alpha-YSF (P4/nmm) | an optimally tuned hybrid (PBE-based) | SR exact-exchange weight from optimal tuning 30.2 % | mean-square spread of the Wannier orbital chosen for optimal tuning 2.63 Å²
cubic RbCl(100)/rhombohedral AgScO₂(011̄2) heterostructure | r2SCAN+rVV10 with HSE06 band edges | barrier height for holes going from the film to the substrate -1.72 eV | barrier height for electrons going from the substrate to the film 1.05 eV
Im-3m Li(110) on R-3m HgIn(11-20), fit 3 | r2SCAN+rVV10 | ideal work of separation 1.60 J/m² | closest atomic contact across the interface 2.64 Å | contact potential difference (CPD) -0.811 eV
Zr₆ZnTl (P4/mmm) | r2SCAN | computed band gap 0.00 eV
hexagonal VB₂(101̄2) contact to cubic AlSb(110) | r2SCAN+rVV10 with HSE06 band edges (remark: this method failed a lab check: a barrier's change between two metals on one substrate) | φBn 1.00 eV | φBp 0.553 eV
orthorhombic Si₂N₂O(010)/SiO₂(101) (P4₁2₁2) heterostructure | r2SCAN+rVV10 with HSE06 band edges | barrier height for holes going from the film to the substrate 1.66 eV | barrier height for electrons going from the substrate to the film 0.756 eV
Ag(001) on ZnO(10−10) (wurtzite structure) | r2SCAN+rVV10 | metal–substrate distance 2.11 Å
β-BaB₂O₄(112̄0)/cubic Ge(111) heterostructure | r2SCAN+rVV10 with HSE06 band edges | barrier height for holes going from the film to the substrate -3.94 eV | barrier height for electrons going from the substrate to the film 2.11 eV
L12 VIr₃(100)/cubic SrTiO₃(100) stack | r2SCAN+rVV10 (remark: this method failed a lab check: work of separation) | ideal work of separation 3.77 J/m²
1L-ZrSe₃/1L-PdS₂ | r2SCAN+rVV10 | interlayer binding energy 16.0 meV/Å^2 | d_int 3.32 Å | interface dipole potential step -0.0589 eV
Rh(111) on MgGa2O4(001) (spinel structure) | r2SCAN+rVV10 (remark: this method failed a lab check: a work of adhesion's change between two substrates) | ideal work of separation 1.11 J/m² | work of adhesion Wad (at most 2γ_metal) 1.11 J/m² | wetting angle θ 126 °
P63/mmc TaS2(0001) on P21/c Ba3As14(011) | r2SCAN+rVV10 with HSE06 band edges (remark: this method failed a lab check: a barrier's change between two metals on one substrate) | φBn 1.14 eV | φBp 0.619 eV
Mo0.75W0.25Te2 on MoS2 | HSE06 with r2SCAN's spin-orbit shift | computed band gap of the bottom layer 2.07 eV | computed band gap of the top layer 1.33 eV
cubic ZrO₂(111)/cubic MgS(100) heterostructure | r2SCAN+rVV10 with HSE06 band edges | barrier height for holes going from the film to the substrate -1.94 eV | barrier height for electrons going from the substrate to the film -0.775 eV
Ge(TeO3)2 (P21/c) | r2SCAN | B0 39 GPa
orthorhombic CsPbBr₃(010)/tetragonal CdSnP₂(100) stack | r2SCAN+rVV10 | ideal work of separation 0.416 J/m² | closest atomic contact across the interface 2.72 Å | interfacial dipole energy -0.0240 eV
monoclinic Ta₆S(001)/fcc Au(111) stack | r2SCAN+rVV10 | ideal work of separation 4.17 J/m² | closest atomic contact across the interface 2.69 Å | contact potential difference (CPD) -1.57 eV
Pm-3m HoHg(110) on R-3c GaF3(01-12) | r2SCAN+rVV10 with HSE06 band edges (remark: this method failed a lab check: a barrier's change between two metals on one substrate; 4f levels left out) | φBn 1.82 eV | φBp 5.94 eV
Ta₂C(011̄1) (anti-CdI2 type) covered by Os(0001) | r2SCAN+rVV10 | ideal work of separation 4.78 J/m² | work of adhesion Wad (at most 2γ_metal) 4.78 J/m² | wetting angle θ 71.9 ° | metal–substrate distance 2.22 Å
cubic Si(110)/cubic antiperovskite K₃AuO(110) heterostructure | r2SCAN+rVV10 with HSE06 band edges | barrier height for holes going from the film to the substrate 0.462 eV | barrier height for electrons going from the substrate to the film 0.171 eV
Sr₃(AsO₄)₂ (R3̄m) | r2SCAN | cell volume per atom 13.9 Å3/atom
TiSi₂(021) (Cmcm)/rhombohedral KDyS₂(101̄4) stack, coincidence cell 2 | r2SCAN+rVV10 | closest atomic contact across the interface 2.29 Å | interfacial dipole energy 1.70 eV
orthorhombic P₂O₅(100)/chalcopyrite AgGaTe₂(110) heterostructure | r2SCAN+rVV10 with HSE06 band edges | barrier height for holes going from the film to the substrate -5.73 eV | barrier height for electrons going from the substrate to the film 0.822 eV
AlAs/In₀.₄₃₇₅Ga₀.₅₆₂₅As₀.₅P₀.₅ interface, (001) orientation, at the in-plane lattice constant of AlAs | HSE06 + SOC | barrier height for electrons going from the first layer to the second layer -0.233 eV | barrier height for holes going from the first layer to the second layer -0.414 eV | computed band gap of the first layer 1.99 eV | computed band gap of the second layer 1.35 eV